Simulation summary

LAK predicts that SrCd2O3 (space group P-3m1) has an enthalpy of formation of -1.92 eV/atom. DFT-r2SCAN predicts that Sn2Pb2MgTe5 (space group Imm2, orthorhombic) has an enthalpy of formation of -0.49 eV/atom. DFT-HSE06 gives GaAg2Ba (space group R-3m, rhombohedral) an enthalpy of formation of -0.26 eV/atom. DFT-r2SCAN gives Cu4ScY3 (space group P4/mmm, tetragonal) an enthalpy of formation of -0.25 eV/atom. RPA@r²SCAN predicts that Ti2SiN (space group R-3m, rhombohedral) has an enthalpy of formation of -1.08 eV/atom. DFT-PBEsol gives InAlPSb (space group P3m1) an enthalpy of formation of -0.18 eV/atom. DFT-HSE06 gives Cu4Cd2SiGeS8 (space group Pm) an enthalpy of formation of -0.61 eV/atom. DFT-r2SCAN gives CuPd2Mg6 (space group P-3m1, trigonal) an enthalpy of formation of -0.34 eV/atom. rev-vdW-DF2 predicts that AuMo2C (space group R3m, rhombohedral) has an enthalpy of formation of -0.02 eV/atom. WC predicts that Al3P2As (space group I-4m2, tetragonal) has an enthalpy of formation of -0.55 eV/atom. r²SCAN+D3(BJ) gives Ca4GeAs (space group P4/mmm, tetragonal) an enthalpy of formation of -0.95 eV/atom. DFT-HSE06 predicts that Sr2CrTaO6 (space group I4/m) (remark: not the ground state) has an enthalpy of formation of -2.98 eV/atom.